Ni2Ge3O8 [C2/m], (110) surface, 14.6 Å film by vdW-DF2 → electron affinity 5.9 eV